{"compound": "SrAuIn intermetallic", "space_group": "Pnma", "system": "(010) surface, film thickness 4.7 Å", "method": "HSE06", "vacuum work function [eV]": 2.99}
{"compound": "LaZn₄ intermetallic", "space_group": "Cmcm", "system": "(110) surface, film thickness 5.3 Å", "method": "r2SCAN", "remark": "doubtful", "near-Fermi-level density of states (DOS, window half-width ≈ 0.2 eV) [states/eV per atom]": 0.502}
{"compound": "CsMgTlCl6", "space_group": "P312", "method": "r2SCAN", "formation energy [eV/atom]": -1.66}
{"compound": "Mg₄In₃ intermetallic", "space_group": "P6₃/m", "method": "r2SCAN", "a [Å]": 8.367, "length of lattice vector c [Å]": 5.306}